Q: What does WC give for RbKAgSb in Ama2, #40 (remark: doubtful: it includes the strain energy of another functional's geometry)?
A: The energy of mixing from Rb2AgSb and K2AgSb in the Cmcm structure is 4.124 meV/atom.